First-principles data

RPA@r²SCAN predicts that rhombohedral ordered MgAl1.5Ga0.5O4 (space group R-3m, #166) has an alloy formation enthalpy from the Fd-3m parent compounds MgAl2O4 and MgGa2O4 of 7.881 meV/atom.